First-principles data

We ran vdW-DF2 on Li<sub>4</sub>Zn<sub>4</sub>AsP<sub>3</sub> in Cm and found that its energy of mixing from LiZnAs and LiZnP in the P63mc structure is 4.372 meV/atom.